Computed values

compound; symmetry; case; theory; n_film(200 nm); thin-film extinction coefficient (k) at λ = 200 nm
Sc4SnSb3; Pm-3m; gap: HSE06, wavelength: 200, period: 100, width: 30, height: 150; r2SCAN, with independent particles; 1.54; 2.15